First-principles data

HSE06 predicts that interstitial C near SiO2 on the (0001) and (000-1) faces of 4H-SiC (0.6 Å into the amorphous SiO2 from interface 2, the C face, (000-1), of 4H-SiC against SiO2, bonded to 1 C + 2 O at charge +2, bonded to 1 C + 1 H + 1 O + 1 Si at charge -2) (remark: one site in one model; one charge is only metastable; includes a wider rearrangement of the stack; this method missed its lab check) has an ε_vert(+1 → 0) − E_VBM of 4H-SiC of 0.78 eV, an E_rel (q: +1 → 0, after the vertical transition) of 0.80 eV and a mass-weighted atomic displacement on charge capture or emission, ΔQ (+1/0) of 1.2 amu^½ Å.